{"compound": "tetragonal SbSn₅Te₄", "space_group": "I4/mmm, no. 139", "method": "r²SCAN", "mean surface energy of the equilibrium morphology [J/m²]": 0.22, "Wulff area ratio A_{hkl}/A_total for the dominant form [%]": 39, "Wulff shape flatness": 1.22, "elongation of the equilibrium morphology": 1, "sphericity (Wulff construction)": 0.91, "5 nm particle formation energy [eV per atom]": -0.132}
{"compound": "hexagonal Ni₃Sn(0001)", "space_group": "P6₃/mmc, no. 194", "system": "non-spin-polarized", "method": "r²SCAN", "E_vac − EF [eV]": 4.8}
{"compound": "triclinic Mg₂O₁₂Zr₅", "space_group": "P1̄, no. 2", "method": "r²SCAN", "formation energy from the elements [eV per atom]": -3.5}
{"compound": "hexagonal yttrium indium oxide", "space_group": "P6₃cm, no. 185", "method": "r²SCAN", "mass density [g/cm^3]": 5.97, "E_compound − E_competing phases [meV/atom]": 4, "atomisation energy per atom [eV per atom]": 5.87}
{"compound": "Ta4Co4Si7", "space_group": "I4/mmm", "method": "r²SCAN", "elongation of the equilibrium morphology": 1, "Wulff shape flatness": 1, "Wulff area ratio A_{hkl}/A_total for the dominant form [%]": 28, "mean surface energy of the equilibrium morphology [J/m²]": 2.38, "5 nm particle formation energy [eV per atom]": -0.348, "sphericity (Wulff construction)": 0.97}
{"compound": "monoclinic C₂Hf₄O(101)", "space_group": "C2/m, no. 12", "method": "r²SCAN", "E_vac − EF [eV]": 3.0}
{"compound": "TiAl3-type InPd₃", "space_group": "I4/mmm, no. 139", "method": "r²SCAN", "volume [Å³ per atom]": 16}
{"compound": "monoclinic Ir₂Mn", "space_group": "C2/m, no. 12", "method": "r²SCAN", "bulk modulus B [GPa]": 257}
{"compound": "Ca2Pd3Ga", "space_group": "R-3m", "method": "r²SCAN", "volume [Å³ per atom]": 19}
{"compound": "monoclinic AsIn₃S₃(310)", "space_group": "Cm, no. 8", "method": "r²SCAN", "surface energy σ [J/m²]": 0.5}
{"compound": "Bi3O2Se3", "space_group": "I4/mmm", "system": "start: r²SCAN", "method": "GW (G0W0@r²SCAN)", "theoretical band-gap energy [eV]": 1.0}
{"compound": "orthorhombic InNOZn", "space_group": "Pca2₁, no. 29", "method": "derived from HSE06, and from the study of doping limits (r²SCAN, against HSE06's band edges)", "doping-limit window width [eV]": 1.01}